Computed values

- Y4ZrCu (No. 123), on the lattice of Sc4ZrCu: HSE06 hybrid DFT calculated band-gap energy 0.00 eV